First-principles data

Calculations on Si on Zn's site in Ag2ZnSiTe4 in I-4 with r²SCAN+rVV10 with HSE06 band edges (remark: further charges may be stable) yield a transition level above valence band (+2/0) of 0.54 eV, a transition level below conduction band (+2/0) of 1.02 eV, a transition level above valence band (0/-2) of 1.53 eV and a transition level below conduction band (0/-2) of 0.03 eV.

Calculations on Sn on Ga's site in BaGaF5 in P212121 with r²SCAN with HSE06 band edges yield a transition level above valence band (+1/-1) of 5.75 eV and a transition level below conduction band (+1/-1) of 2.79 eV.

With DD-RSH-CAM, we obtain for nitrogen replacing selenium in ZnCu2GeSe2S2 in No. 31 a transition level above valence band (0/-1) of 0.06 eV and a transition level below conduction band (0/-1) of 1.94 eV.

With HSE06, we obtain for arsenic replacing silicon in K6Si2O7 in No. 14 a transition level above valence band (+1/-1) of 3.43 eV and a transition level below conduction band (+1/-1) of 1.82 eV.

Calculations on oxygen replacing fluorine in β-ZrBaF6 (Wyck. pos. 8m, x/a = 0, y/b = 0.07, z/c = 0.16) with HSE06 (remark: further charges may be stable) yield a transition level above valence band (+3/+1) of 1.25 eV, a transition level below conduction band (+3/+1) of 7.47 eV, a transition level above valence band (+1/0) of 2.53 eV, a transition level below conduction band (+1/0) of 6.19 eV, a transition level above valence band (0/-1) of 3.56 eV and a transition level below conduction band (0/-1) of 5.15 eV.

With r²SCAN+rVV10 with HSE06 band edges, we obtain for a sulfur vacancy in ordered BaSe0.25S0.75 in No. 65 (4e site (0.25, 0.25, 0)) (remark: further charges may be stable) a transition level above valence band (+2/+1) of 1.70 eV, a transition level below conduction band (+2/+1) of 1.29 eV, a transition level above valence band (+1/0) of 2.97 eV and a transition level below conduction band (+1/0) of 0.02 eV.

With HSE06, we obtain for As on Al's site in Ba3Al3As5 in R-3c (site 36f at 0.03 0.48 0.05) (remark: further charges may be stable) a transition level above valence band (+2/0) of 0.24 eV, a transition level below conduction band (+2/0) of 1.71 eV, a transition level above valence band (0/-2) of 1.29 eV and a transition level below conduction band (0/-2) of 0.66 eV.

With r²SCAN with HSE06 band edges, we obtain for a strontium vacancy in tetragonal TiSrO3 in No. 140 (remark: further charges may be stable; By its imaginary polar vibration the perfect crystal would distort at 0 K, and these numbers are for the undistorted form) a transition level above valence band (+2/-2) of 0.50 eV and a transition level below conduction band (+2/-2) of 2.88 eV.

With DD-RSH-CAM, we obtain for a germanium antisite on the magnesium site in post-perovskite MgGeO3 in No. 63 (remark: further charges may be stable) a transition level above valence band (+2/0) of 4.01 eV and a transition level below conduction band (+2/0) of 2.23 eV.

Calculations on sulfur replacing phosphorus in SnCu4P10 in No. 160 (Wyckoff site 9b, x = 0.16, y = 0.84, z = 0.83) with r²SCAN with HSE06 band edges yield a transition level above valence band (+1/0) of 1.03 eV and a transition level below conduction band (+1/0) of 0.01 eV.

With r²SCAN with HSE06 band edges, we obtain for a magnesium antisite on the silicon site in Mg2SiO4 in No. 164 (remark: further charges may be stable) a transition level above valence band (-1/-2) of 3.14 eV and a transition level below conduction band (-1/-2) of 3.52 eV.

With DD-RSH-CAM, we obtain for tin replacing bismuth in BiAg3O3 in No. 80 (Wyckoff site 8b, x = 0.1, y = 0.78, z = 0.63) a transition level above valence band (+1/-1) of 1.88 eV and a transition level below conduction band (+1/-1) of 1.09 eV.

With r²SCAN with HSE06 band edges, we obtain for a tin vacancy in tetragonal rutile SnO2 a transition level above valence band (+1/0) of 1.34 eV, a transition level below conduction band (+1/0) of 1.50 eV, a transition level above valence band (0/-2) of 2.11 eV, a transition level below conduction band (0/-2) of 0.73 eV, a transition level above valence band (-2/-3) of 2.15 eV and a transition level below conduction band (-2/-3) of 0.69 eV.

With r²SCAN with HSE06 band edges, we obtain for a sodium vacancy in HgNa2O2 in No. 139 (remark: further charges may be stable) a transition level above valence band (0/-1) of 0.88 eV and a transition level below conduction band (0/-1) of 2.07 eV.

Calculations on a cadmium vacancy in ordered CdTe0.75Se0.25 in No. 25 (on the 1a site, fractional coordinates 0, 0, 0) with r²SCAN+rVV10 with HSE06 band edges (remark: further charges may be stable) yield a transition level above valence band (+2/0) of 0.12 eV, a transition level below conduction band (+2/0) of 1.27 eV, a transition level above valence band (-1/-2) of 0.66 eV and a transition level below conduction band (-1/-2) of 0.74 eV.

Calculations on yttrium replacing barium in Ba2Si in No. 62 (4c position, (x, y, z) = (0.15, 0.25, 0.58)) with r²SCAN with HSE06 band edges (remark: further charges may be stable) yield a transition level above valence band (+1/0) of 0.30 eV and a transition level below conduction band (+1/0) of 0.00 eV.

Calculations on yttrium replacing hafnium next to sulfur replacing oxygen in monoclinic HfO2 with r²SCAN (remark: S_O–Y_Hf(+7) may not be converged; the host may rearrange around S_O–Y_Hf(+5); S_O–Y_Hf(+5) may not be converged; a level of S_O–Y_Hf may be missing) yield a transition level above valence band (+7/+5) of -0.36 eV.

Calculations on aluminum replacing silicon in Ca5Si2O11C in No. 14 (4e site (0.44, 0.22, 0.37)) with HSE06 (remark: further charges may be stable) yield a transition level above valence band (0/-1) of 0.93 eV and a transition level below conduction band (0/-1) of 5.46 eV.

With HSE06, we obtain for hydrogen in an interstitial position next to nitrogen replacing oxygen in β-Ga2O3 (remark: N_O–H_i(+5) may not be converged) a transition level above valence band (+5/+3) of 0.70 eV and a transition level below conduction band (+5/+3) of 3.48 eV.

Calculations on a sulfur vacancy in niningerite (MgS) with r²SCAN with HSE06 band edges (remark: further charges may be stable) yield a transition level above valence band (+2/+1) of 2.09 eV, a transition level below conduction band (+2/+1) of 1.71 eV, a transition level above valence band (+1/0) of 2.63 eV and a transition level below conduction band (+1/0) of 1.18 eV.

With HSE06, we obtain for fluorine replacing sulfur in Cd2HgSe2S in No. 36 a transition level above valence band (+1/0) of 1.20 eV and a transition level below conduction band (+1/0) of 0.00 eV.

With r²SCAN with HSE06 band edges, we obtain for Ta vacancy in NaTa3O8 in Ibam (site 8j at 0.24 0.26 0) (remark: further charges may be stable) a transition level above valence band (-1/-5) of 2.33 eV and a transition level below conduction band (-1/-5) of 1.90 eV.

With r²SCAN with HSE06 band edges, we obtain for antimony replacing tin in SnBa2 in No. 62 (remark: further charges may be stable) a transition level above valence band (+1/0) of 0.36 eV and a transition level below conduction band (+1/0) of 0.01 eV.

Calculations on promethium replacing calcium in WCaSr2O6 in No. 14 with HSE06 (remark: further charges may be stable; 4f levels left out) yield a transition level above valence band (+1/0) of 4.31 eV and a transition level below conduction band (+1/0) of 0.32 eV.